DFT results

[HSE06] Zn₃Al₂S₆ (space group R3): theoretical minimum vertical gap between the valence and conduction bands = 3.77 eV, theoretical SOC-corrected band gap = 3.77 eV